{"compound": "GaAlCo2Ir2FeHf", "space_group": "P-4m2, No. 115", "system": "superlattice period 1 + 1", "method": "GGA-PBEsol", "formation enthalpy [eV atom⁻¹]": -0.5}
{"compound": "AlMn3Cr2", "space_group": "P4/mmm, No. 123", "method": "MACE-MPA-0 (machine-learned potential)", "mean atomic volume [Å3/atom]": 12}